Computed values

Ca–Ti–La metallic glass (68 at.% Ca, 20 at.% Ti and 12 at.% La)
functional: r2SCAN
remark: a learned potential made the glass
density: 2.370 g/cm³
mean coordination: 12.1
mean bond length: 3.728 Å
formation energy: 0.194 eV/atom

amorphous La36Hf35Zr29 oxynitride with 20% N
functional: r²SCAN+rVV10
remark: a learned potential made the glass
density: 7.077 g/cm³
Young's modulus: 112 GPa
mean coordination of the cations: 6.15
mean bond length: 2.271 Å
formation energy: -3.28 eV/atom

a-Si–Se–S (26 at.% Si, 50 at.% Se and 24 at.% S)
functional: r²SCAN with HSE06's shift
remark: a learned potential made the glass
refractive index at 1550 nm: 2.086

amorphous Ge42S38Te20
functional: r²SCAN with HSE06's shift
remark: a learned potential made the glass; this method failed a lab check: Tauc gap, between like materials
computed Tauc gap: 0.969 eV

amorphous Si23P7Te50S20
functional: r²SCAN with HSE06's shift
remark: a learned potential made the glass; this method failed a lab check: Tauc gap, between like materials
computed Tauc gap: 0.899 eV

amorphous Zr58Bi31Ti11 oxide
functional: r²SCAN+rVV10
remark: a learned potential made the glass
density: 6.565 g/cm³
Young's modulus: 106 GPa
mean coordination of the cations: 6.23
mean bond length: 2.178 Å
formation energy: -2.98 eV/atom

amorphous Si77Mg16B7 oxide
functional: r²SCAN+rVV10
remark: a learned potential made the glass
mean bond length: 1.680 Å
formation energy: -2.93 eV/atom

a-SiKPGeOx (Si:K:P:Ge = 57:18:13:12)
functional: r²SCAN with HSE06's shift
remark: a learned potential made the glass
computed Tauc gap: 6.00 eV
refractive index at 633 nm: 1.488